DFT results

Calculations on a freestanding (111)-oriented film of cubic ZrO<sub>2</sub> (P-43m, 5 cation layers thick) (at -1.5% biaxial strain, bare, held to its symmetry) with LDA on r2SCAN+rVV10 geometries (remark: not checked against measurements) yield an excess energy of the equally strained parent bulk over the zero-strain bulk monoclinic polymorph (P21/c) of 60.9 meV per cation.